Relaxed structures from a DFT study of an O vacancy near the interface of amorphous SiO2 on β-Ga2O3(-201)

They can include metastable forms and reference structures, such as a clean host or a free molecule. Learned potentials proposed many of the starting structures, and made any amorphous part.

A periodic cell (Ga60O155Si33), relaxed in r2SCAN:
248
Lattice="10.5862 0 0 0.3246 10.5813 0 0 0 27.0751" pbc="T T T"
Ga 4.082 6.86 0.296
Ga 7.979 0.603 0.371
Ga 10.245 2.897 0.645
Ga 1.739 4.775 0.684
O 9.769 1.115 0.849
O 3.496 5.18 0.819
O 5.807 7.187 0.898
O 8.027 9.407 0.903
O 1.41 3.039 1.12
O 8.941 6.547 1.069
O 2.038 0.3 1.22
Ga 6.355 8.852 1.335
O 10.756 8.886 1.265
O 6.926 1.648 1.414
O 3.01 8.016 1.372
O 4.097 2.386 1.478
O 6.282 4.482 1.456
O 5.112 10.126 1.519
O 9.054 3.869 1.579
O 0.815 5.986 1.686
Ga 4.543 4.101 2.209
Ga 0.14 0.082 2.284
Ga 5.302 1.221 2.344
Ga 7.428 3.243 2.312
Ga 6.575 6.112 2.323
Ga 9.018 8.46 2.274
Ga 2.46 2.109 2.413
Ga 1.463 7.552 2.433
Ga 3.509 9.614 2.423
Ga 9.68 5.465 2.548
O 7.188 7.998 2.978
O 0.782 1.528 3.315
O 1.696 9.315 3.336
O 9.515 10.052 3.264
O 2.97 3.691 3.398
O 5.065 5.685 3.377
O 10.031 7.288 3.42
O 3.473 0.751 3.461
O 5.771 2.878 3.459
O 7.94 5.312 3.454
O 6.355 0.097 3.636
O 8.524 2.276 3.657
O 10.71 4.38 3.736
O 4.53 8.54 3.672
O 2.311 6.539 3.787
Ga 8.023 0.603 4.173
Ga 10.219 2.683 4.207
Ga 1.835 4.823 4.242
Ga 4.037 6.874 4.267
Ga 6.187 9.042 4.267
Ga 1.536 9.419 5.232
Ga 3.407 0.935 5.309
Ga 5.588 3.079 5.269
Ga 7.766 5.223 5.299
Ga 9.93 7.32 5.29
O 3.214 9.835 5.848
O 5.091 1.404 5.876
O 7.278 3.549 5.869
O 9.458 5.647 5.895
O 1.024 7.767 5.859
O 0.047 0.039 6.01
O 6.573 6.418 6.018
O 8.718 8.512 5.99
O 7.884 0.714 6.051
O 2.251 2.144 6.078
O 10.088 2.81 6.077
O 4.431 4.256 6.078
O 1.674 4.914 6.103
O 3.844 7.028 6.108
O 6.01 9.163 6.087
Ga 9.385 10.039 7.037
Ga 6.093 0.359 7.127
Ga 0.696 1.558 7.085
Ga 8.297 2.457 7.076
Ga 2.892 3.667 7.12
Ga 10.504 4.543 7.111
Ga 5.049 5.789 7.103
Ga 2.079 6.664 7.088
Ga 7.196 7.922 7.104
Ga 4.23 8.799 7.122
O 9.497 1.216 8.086
O 3.274 5.411 8.12
O 0.535 6.077 8.132
O 5.445 7.546 8.095
O 2.682 8.197 8.113
O 7.614 9.675 8.081
O 4.854 10.352 8.12
O 6.776 1.873 8.175
O 1.102 3.311 8.158
O 8.95 3.944 8.174
O 10.408 8.951 8.248
O 1.702 0.487 8.321
O 6.097 4.719 8.318
O 8.246 6.814 8.291
O 3.919 2.61 8.376
Ga 9.938 7.277 8.829
Ga 7.775 5.146 8.911
Ga 1.511 9.39 8.858
Ga 3.378 0.942 8.976
Ga 5.596 3.062 8.97
Ga 9.348 1.342 9.93
Ga 0.955 3.424 10.036
Ga 3.129 5.525 9.975
Ga 5.27 7.672 9.958
Ga 7.428 9.822 9.951
O 6.994 8.093 10.407
O 9.153 10.248 10.406
O 4.823 5.968 10.47
O 0.416 1.769 10.583
O 2.635 3.877 10.613
O 9.822 7.307 10.683
O 4.186 8.921 10.681
O 1.32 9.426 10.693
O 5.977 0.37 10.817
O 3.151 1.145 10.79
O 5.614 3.237 10.827
O 7.661 5.198 10.785
O 2.029 6.772 10.759
O 10.358 4.574 10.926
O 8.319 2.288 11.265
Ga 7.982 7.038 11.608
Ga 10.225 9.172 11.604
Ga 0.497 6.179 11.688
Ga 2.697 8.367 11.743
Ga 5.743 4.924 11.801
Ga 1.493 0.696 11.904
Ga 6.427 1.841 11.979
Ga 3.551 2.798 12.009
Ga 8.775 4.134 11.987
Ga 4.67 10.45 11.955
O 8.656 8.646 12.465
O 10.388 0.162 12.647
O 6.376 6.473 12.631
O 2.945 10.001 12.692
O 4.765 1.585 12.791
O 4.206 4.417 12.837
O 0.706 7.858 12.823
Ga 9.132 1.405 12.928
O 1.936 2.304 12.929
O 8.98 5.947 12.944
O 1.426 5.154 13.008
O 3.66 7.283 13.002
O 6.988 3.681 13.165
O 5.708 9.373 13.18
O 7.488 0.743 13.346
O 9.694 3.1 13.352
Ga 7.487 9.51 13.542
Ga 3.101 5.683 13.587
Ga 0.852 3.537 13.738
Ga 5.391 7.637 13.717
Si 8.421 6.57 14.422
O 7.394 7.846 14.532
Si 0.568 7.883 14.458
Si 6.996 3.857 14.823
O 0.883 9.381 14.937
O 9.789 7.221 15.043
O 1.678 6.861 15.052
O 7.806 5.244 15.161
O 0.751 4.193 15.45
O 4.854 7.257 15.409
O 7.656 2.534 15.515
O 5.502 3.961 15.482
O 9.271 0.385 15.623
O 3.157 5.157 15.636
Si 1.518 5.5 15.947
Si 0.504 10.435 16.095
O 1.159 1.141 16.297
Si 8.114 1.258 16.393
O 3.23 2.794 16.424
Si 4.187 4.089 16.391
Si 4.886 8.05 16.771
O 3.959 9.405 16.845
O 6.885 0.336 16.92
O 6.412 8.475 17.193
Si 2.122 2.005 17.304
O 0.971 5.947 17.374
O 0.545 9.542 17.431
O 8.909 1.737 17.706
O 4.503 4.576 17.908
O 4.245 7.15 17.98
Si 6.79 9.789 18.05
O 3.037 1.069 18.228
O 8.023 4.136 18.179
O 1.282 2.944 18.332
Si 3.847 10.129 18.305
O 9.148 6.407 18.683
Si 4.867 5.911 18.789
O 6.466 6.151 18.819
Si 10.773 6.278 18.755
Si 8.41 2.726 18.86
Si 1.036 9.213 18.94
O 5.395 10.149 18.86
Si 7.888 5.47 19.093
O 2.626 9.437 19.145
O 8.034 9.529 19.078
O 0.754 7.669 19.3
O 7.066 2.157 19.578
Si 0.591 3.45 19.721
O 0.553 5.065 19.74
O 9.674 2.867 19.846
O 10.613 10.134 19.827
O 4.274 5.874 20.293
Si 9.083 9.812 20.306
O 7.899 4.994 20.64
O 8.182 0.47 21.146
Si 6.989 1.542 21.09
O 1.322 3.033 21.075
O 5.569 0.828 21.379
O 9.267 8.581 21.351
O 3.4 10.199 21.813
Si 4.359 5.558 21.893
O 3.535 2.277 21.999
Si 7.292 4.373 22.013
O 7.357 2.756 22.09
O 5.718 4.719 22.137
Si 4.164 0.818 22.183
Si 2.332 3.296 22.297
O 3.007 4.759 22.294
O 1.017 8.738 22.782
Si 9.929 8.668 22.841
O 4.439 6.839 22.883
Si 2.323 9.753 23.042
O 8.217 4.979 23.179
O 1.229 0.573 23.33
O 9.346 10.034 23.516
O 9.323 7.376 23.623
O 1.535 3.073 23.717
O 4.447 0.671 23.772
Si 8.23 6.277 24.142
O 6.7 6.752 24.239
Si 5.157 7.213 24.315
Si 0.961 1.722 24.41
O 5.321 8.821 24.389
Si 4.189 9.941 24.537
O 9.966 1.623 24.767
Si 9.012 0.279 24.903
O 7.687 0.782 25.649
O 8.643 5.821 25.623
O 4.25 6.752 25.559
O 1.692 1.432 25.842
O 9.863 9.712 25.949
O 4.022 10.359 26.108
O 10.769 7.226 26.3
O 1.745 9.365 26.252
Si 2.226 0.135 26.67
O 10.672 4.637 26.705
Si 0.324 8.774 26.688
Si 9.738 6.038 26.768

A periodic cell (Ga60O155Si33, charge +1, net moment 1 μB), relaxed in r2SCAN:
248
Lattice="10.5862 0 0 0.3246 10.5813 0 0 0 27.0751" pbc="T T T"
Ga 4.09 6.872 0.344
Ga 7.996 0.594 0.397
Ga 10.256 2.896 0.688
Ga 1.756 4.769 0.696
O 9.789 1.105 0.832
O 3.517 5.174 0.792
O 5.825 7.189 0.908
O 8.041 9.392 0.895
O 1.434 3.024 1.107
O 8.969 6.56 1.074
O 2.048 0.288 1.229
O 10.792 8.887 1.251
O 6.928 1.648 1.406
O 3.013 8.026 1.388
Ga 6.374 8.849 1.388
O 4.106 2.376 1.481
O 6.294 4.476 1.458
O 5.117 10.119 1.525
O 9.056 3.878 1.583
O 0.828 5.987 1.681
Ga 4.559 4.092 2.216
Ga 0.152 0.072 2.304
Ga 7.435 3.237 2.325
Ga 6.586 6.102 2.335
Ga 9.038 8.444 2.268
Ga 5.31 1.215 2.362
Ga 2.472 2.113 2.433
Ga 1.469 7.544 2.462
Ga 3.527 9.605 2.469
Ga 9.693 5.465 2.565
O 7.212 7.99 2.99
O 0.788 1.534 3.306
O 1.707 9.316 3.35
O 9.521 10.044 3.251
O 2.98 3.697 3.391
O 5.071 5.678 3.373
O 10.059 7.288 3.422
O 3.483 0.748 3.472
O 5.78 2.869 3.463
O 7.952 5.311 3.46
O 6.374 0.077 3.626
O 8.541 2.26 3.644
O 0.144 4.369 3.728
O 4.563 8.521 3.677
O 2.332 6.527 3.79
Ga 8.036 0.593 4.184
Ga 10.226 2.68 4.222
Ga 1.847 4.818 4.261
Ga 4.055 6.861 4.288
Ga 6.214 9.031 4.295
Ga 3.414 0.932 5.33
Ga 5.594 3.078 5.28
Ga 7.771 5.226 5.311
Ga 9.935 7.322 5.302
Ga 1.542 9.418 5.255
O 3.227 9.826 5.848
O 5.104 1.397 5.873
O 7.289 3.545 5.861
O 9.469 5.643 5.888
O 1.033 7.76 5.859
O 0.048 0.042 6.008
O 6.573 6.423 6.016
O 8.716 8.515 5.984
O 7.89 0.712 6.053
O 2.253 2.145 6.077
O 10.092 2.81 6.082
O 4.433 4.257 6.077
O 1.678 4.911 6.112
O 3.849 7.025 6.119
O 6.015 9.164 6.103
Ga 9.387 10.039 7.046
Ga 6.096 0.36 7.142
Ga 0.698 1.56 7.096
Ga 8.3 2.458 7.084
Ga 2.895 3.665 7.131
Ga 10.506 4.543 7.122
Ga 5.051 5.787 7.115
Ga 2.083 6.662 7.102
Ga 7.198 7.921 7.119
Ga 4.233 8.797 7.139
O 9.499 1.215 8.089
O 3.277 5.407 8.127
O 0.537 6.077 8.137
O 5.449 7.543 8.104
O 2.682 8.197 8.119
O 7.62 9.675 8.088
O 4.855 10.353 8.125
O 6.778 1.875 8.176
O 1.104 3.308 8.164
O 8.951 3.946 8.174
O 10.413 8.947 8.245
O 1.707 0.482 8.32
O 6.103 4.714 8.317
O 8.252 6.809 8.288
O 3.924 2.605 8.376
Ga 9.94 7.278 8.838
Ga 7.777 5.146 8.919
Ga 1.511 9.39 8.868
Ga 3.379 0.941 8.987
Ga 5.598 3.062 8.978
Ga 9.347 1.34 9.934
Ga 0.955 3.42 10.044
Ga 3.129 5.522 9.985
Ga 5.27 7.669 9.97
Ga 7.429 9.819 9.96
O 6.996 8.088 10.408
O 9.154 10.245 10.41
O 4.825 5.963 10.474
O 0.415 1.765 10.587
O 2.635 3.873 10.618
O 9.82 7.307 10.689
O 4.183 8.921 10.684
O 1.317 9.424 10.7
O 5.974 0.368 10.821
O 3.148 1.143 10.798
O 5.613 3.235 10.831
O 7.66 5.198 10.79
O 2.027 6.769 10.765
O 10.356 4.573 10.93
O 8.316 2.287 11.266
Ga 7.98 7.038 11.614
Ga 10.222 9.171 11.613
Ga 0.494 6.178 11.692
Ga 2.694 8.367 11.747
Ga 5.742 4.921 11.809
Ga 1.49 0.694 11.912
Ga 6.422 1.839 11.982
Ga 3.548 2.795 12.017
Ga 8.773 4.135 11.991
Ga 4.665 10.449 11.962
O 8.651 8.646 12.472
O 6.372 6.474 12.637
O 10.384 0.161 12.656
O 2.941 9.998 12.699
O 4.763 1.584 12.797
O 4.203 4.414 12.844
O 0.7 7.857 12.83
Ga 9.127 1.406 12.922
O 1.932 2.302 12.935
O 1.418 5.154 13.017
O 8.974 5.947 12.951
O 3.656 7.283 13.006
O 6.979 3.687 13.165
O 5.702 9.374 13.187
O 7.484 0.745 13.352
O 9.686 3.1 13.356
Ga 7.48 9.512 13.544
Ga 3.096 5.681 13.58
Ga 0.845 3.533 13.74
Ga 5.386 7.637 13.721
Si 8.411 6.573 14.426
O 7.383 7.849 14.541
Si 0.558 7.879 14.462
Si 6.985 3.864 14.821
O 0.872 9.377 14.948
O 1.668 6.861 15.061
O 9.778 7.221 15.051
O 7.794 5.248 15.168
O 4.832 7.259 15.413
O 7.648 2.542 15.513
O 5.494 3.962 15.49
O 0.747 4.182 15.457
O 9.248 0.374 15.634
O 3.148 5.156 15.65
Si 1.509 5.495 15.946
Si 0.49 10.441 16.089
O 1.135 1.157 16.279
Si 8.09 1.26 16.38
O 3.227 2.791 16.443
Si 4.179 4.091 16.396
Si 4.851 8.05 16.773
O 6.847 0.35 16.905
O 3.913 9.4 16.858
O 6.373 8.485 17.201
Si 2.092 2.014 17.292
O 0.952 5.939 17.375
O 0.548 9.57 17.445
O 8.869 1.734 17.708
O 4.5 4.576 17.919
O 4.219 7.153 17.991
Si 6.752 9.81 18.033
O 2.974 1.064 18.239
O 7.973 4.144 18.19
O 1.247 2.952 18.324
Si 3.813 10.135 18.307
Si 10.753 6.277 18.746
O 9.127 6.408 18.69
Si 4.848 5.915 18.793
Si 8.369 2.73 18.85
O 6.444 6.17 18.859
Si 1.027 9.21 18.94
O 5.364 10.177 18.86
Si 7.865 5.479 19.105
O 8.004 9.557 19.059
O 2.614 9.442 19.193
O 0.74 7.667 19.297
O 7.032 2.154 19.587
Si 0.548 3.456 19.702
O 0.526 5.069 19.746
O 9.633 2.873 19.84
O 10.601 10.112 19.855
O 4.249 5.875 20.303
Si 9.053 9.811 20.279
O 7.891 4.998 20.658
O 8.185 0.469 21.147
Si 6.995 1.538 21.092
O 1.265 3.03 21.069
O 9.182 8.563 21.322
O 5.584 0.788 21.418
O 3.457 2.193 21.915
Si 4.347 5.541 21.89
O 3.466 10.082 21.89
Si 7.281 4.366 22.019
O 7.335 2.747 22.102
O 5.706 4.713 22.149
Si 4.172 0.805 22.17
Si 2.301 3.268 22.26
O 3.016 4.707 22.294
O 0.959 8.697 22.665
Si 9.839 8.637 22.801
O 4.406 6.819 22.902
Si 2.209 9.705 22.885
O 8.183 4.956 23.212
O 1.298 0.504 23.391
O 9.344 10.015 23.501
O 9.291 7.352 23.605
O 1.546 3.017 23.696
O 4.425 0.773 23.791
Si 8.212 6.254 24.169
O 6.685 6.759 24.27
Si 5.144 7.211 24.313
O 5.348 8.853 24.259
Si 0.983 1.698 24.438
Si 4.443 10.066 24.66
O 9.993 1.573 24.753
Si 9.028 0.237 24.91
O 8.657 5.832 25.642
O 4.238 6.9 25.585
O 7.699 0.723 25.652
O 1.756 1.411 25.837
O 9.925 9.677 25.919
O 1.808 9.352 26.22
O 4.087 10.375 26.171
O 0.227 7.208 26.291
Si 2.241 0.124 26.704
O 10.685 4.628 26.71
Si 0.38 8.752 26.687
Si 9.769 6.034 26.785

A periodic cell (Ga60O155Si33, charge +2), relaxed in r2SCAN:
248
Lattice="10.5862 0 0 0.3246 10.5813 0 0 0 27.0751" pbc="T T T"
Ga 10.466 2.849 0.149
Ga 4.328 6.86 0.057
Ga 1.829 4.969 0.562
O 3.32 8.353 0.673
O 3.605 5.345 0.791
O 5.971 7.252 0.809
O 10.049 1.149 0.907
O 8.091 9.41 0.853
O 1.526 3.204 0.955
O 9.075 6.656 1.016
O 10.807 9.04 1.12
O 2.277 0.147 1.184
Ga 8.383 0.522 1.244
O 9.264 3.834 1.269
Ga 6.405 8.922 1.338
O 7.071 1.729 1.354
O 4.226 2.498 1.423
O 6.411 4.562 1.363
O 5.24 10.254 1.556
O 0.941 6.137 1.684
Ga 9.108 8.401 2.136
Ga 0.431 0.133 2.185
Ga 7.625 3.362 2.173
Ga 4.675 4.214 2.155
Ga 5.433 1.37 2.342
Ga 2.559 2.314 2.295
Ga 9.841 5.336 2.301
Ga 6.722 6.178 2.251
Ga 3.679 9.864 2.606
Ga 1.329 7.606 2.684
O 7.292 8.03 2.951
O 9.497 10.271 2.974
O 1.004 1.588 3.262
O 3.099 3.819 3.331
O 8.128 5.302 3.304
O 5.232 5.763 3.332
O 1.829 9.35 3.309
O 5.91 2.98 3.406
O 10.152 7.494 3.434
O 3.624 0.939 3.478
O 6.501 0.167 3.606
O 8.685 2.353 3.555
O 0.26 4.426 3.635
O 4.667 8.588 3.579
O 2.485 6.61 3.726
Ga 10.387 2.723 4.144
Ga 8.134 0.729 4.212
Ga 1.949 4.901 4.213
Ga 4.202 6.925 4.256
Ga 6.335 9.108 4.251
Ga 5.689 3.17 5.223
Ga 7.885 5.281 5.188
Ga 3.514 1.056 5.333
Ga 10.004 7.413 5.319
Ga 1.639 9.504 5.288
O 7.392 3.622 5.793
O 9.563 5.713 5.809
O 1.138 7.82 5.793
O 3.344 9.912 5.77
O 5.216 1.492 5.851
O 6.692 6.483 5.94
O 0.112 0.12 5.961
O 10.192 2.877 6.018
O 4.518 4.335 6.036
O 8.795 8.622 5.96
O 7.985 0.808 6.051
O 2.333 2.234 6.07
O 1.764 4.992 6.062
O 3.952 7.102 6.075
O 6.1 9.232 6.057
Ga 6.172 0.453 7.144
Ga 0.772 1.65 7.083
Ga 8.379 2.553 7.057
Ga 2.981 3.749 7.116
Ga 10.59 4.618 7.073
Ga 5.157 5.855 7.068
Ga 2.171 6.73 7.077
Ga 7.283 7.989 7.084
Ga 4.328 8.873 7.104
Ga 9.461 10.124 7.064
O 9.58 1.289 8.071
O 1.173 3.383 8.141
O 9.036 4.033 8.115
O 3.348 5.482 8.1
O 0.607 6.162 8.08
O 5.538 7.605 8.061
O 2.758 8.286 8.063
O 7.69 9.757 8.075
O 4.922 10.435 8.086
O 6.862 1.968 8.16
O 10.504 9.008 8.219
O 1.781 0.542 8.287
O 6.187 4.785 8.278
O 8.347 6.885 8.251
O 4.003 2.675 8.354
Ga 10.026 7.344 8.846
Ga 7.86 5.222 8.885
Ga 1.593 9.456 8.876
Ga 3.446 1.017 8.978
Ga 5.671 3.145 8.97
Ga 9.409 1.376 9.924
Ga 5.335 7.713 9.939
Ga 1.014 3.462 10.033
Ga 3.171 5.577 9.971
Ga 7.496 9.867 9.967
O 4.873 6.01 10.44
O 7.062 8.127 10.376
O 9.231 10.278 10.405
O 0.476 1.802 10.578
O 2.694 3.92 10.6
O 9.892 7.352 10.697
O 4.243 8.965 10.652
O 1.369 9.457 10.706
O 6.037 0.42 10.821
O 3.201 1.189 10.786
O 5.657 3.297 10.823
O 7.731 5.243 10.75
O 2.062 6.82 10.754
O 10.417 4.62 10.907
O 8.37 2.322 11.246
Ga 8.029 7.066 11.597
Ga 0.55 6.215 11.712
Ga 2.762 8.414 11.729
Ga 10.281 9.202 11.652
Ga 5.746 4.965 11.807
Ga 1.543 0.74 11.925
Ga 4.722 10.502 11.948
Ga 6.468 1.903 11.996
Ga 3.58 2.858 12.036
Ga 8.832 4.169 11.951
O 8.684 8.675 12.458
O 6.413 6.506 12.598
O 10.447 0.186 12.696
O 3.001 10.04 12.689
O 4.801 1.634 12.79
Ga 9.175 1.436 12.904
O 1.969 2.348 12.935
O 4.213 4.488 12.868
O 8.99 5.954 12.94
O 0.72 7.903 12.927
O 1.453 5.176 13.023
O 3.682 7.316 12.974
O 6.98 3.666 13.154
O 5.742 9.404 13.181
O 9.719 3.135 13.331
O 7.541 0.764 13.35
Ga 7.522 9.532 13.544
Ga 3.1 5.754 13.658
Ga 5.42 7.658 13.681
Ga 0.869 3.565 13.757
Si 8.409 6.543 14.422
O 7.409 7.848 14.526
Si 0.565 7.822 14.561
Si 6.97 3.829 14.811
O 7.752 5.23 15.147
O 1.705 6.775 15.09
O 9.784 7.122 15.091
O 4.797 7.153 15.326
O 0.84 9.215 15.315
O 7.685 2.528 15.507
O 5.478 3.878 15.485
O 0.732 4.162 15.489
O 9.22 0.274 15.774
O 3.126 5.069 15.805
Si 1.492 5.448 16.048
O 1.101 1.096 16.248
Si 0.439 10.389 16.339
Si 8.063 1.242 16.394
Si 4.188 3.972 16.441
O 3.275 2.64 16.491
Si 4.781 7.916 16.706
O 6.775 0.32 16.805
O 3.873 9.287 16.813
O 6.303 8.402 17.104
Si 2.052 1.926 17.276
O 0.841 5.982 17.423
O 8.754 1.688 17.773
O 4.199 6.985 17.911
O 0.493 9.845 17.893
Si 6.623 9.772 17.858
O 4.58 4.42 17.956
O 1.165 2.93 18.198
O 2.778 0.887 18.269
Si 3.766 10.015 18.27
O 7.813 4.032 18.411
Si 4.784 5.793 18.818
Si 10.674 6.253 18.848
O 5.328 10.167 18.77
O 9.032 6.292 18.904
Si 8.285 2.604 18.99
O 6.362 6.139 19.033
O 7.835 9.461 18.973
O 2.78 9.131 19.202
Si 1.157 9.199 19.248
Si 7.75 5.376 19.314
O 0.591 7.685 19.413
Si 0.544 3.365 19.633
O 6.972 1.874 19.656
O 0.5 4.983 19.758
O 9.624 2.765 19.891
O 4.034 5.705 20.249
Si 8.039 9.505 20.522
O 0.787 10.121 20.567
O 1.499 2.852 20.812
O 7.685 4.873 20.864
Si 6.306 1.486 21.09
O 4.706 1.29 21.23
O 8.963 8.469 21.225
O 7.297 10.568 21.398
Si 4.051 5.441 21.861
O 6.953 2.543 22.104
Si 6.946 4.168 22.14
Si 1.295 10.154 22.148
O 5.365 4.524 22.172
O 2.928 10.347 22.175
Si 1.79 3.356 22.331
O 2.63 4.761 22.293
Si 3.669 0.988 22.489
O 4.3 6.801 22.709
O 0.6 8.747 22.707
Si 9.613 8.351 22.784
O 2.838 2.285 22.918
O 0.375 0.718 23.113
O 0.373 3.266 23.157
O 9.256 6.863 23.258
O 7.839 4.58 23.417
O 8.745 9.435 23.591
O 4.653 0.762 23.745
O 6.676 6.781 23.945
Si 10.373 1.967 24.03
Si 5.125 7.251 24.044
O 5.277 8.856 24.034
Si 8.089 6.038 24.072
O 8.778 1.45 24.165
Si 8.261 0.005 24.721
Si 5.424 10.242 24.817
O 7.006 10.552 25.217
O 4.36 6.744 25.35
O 0.225 2.255 25.535
O 8.555 5.888 25.602
O 9.621 10.131 25.916
O 10.47 7.647 26.021
O 1.673 9.64 26.056
O 4.329 10.208 26.052
O 0.295 5.08 26.529
Si 10.777 9.147 26.516
Si 9.772 6.285 26.589
Si 3.036 9.771 26.947
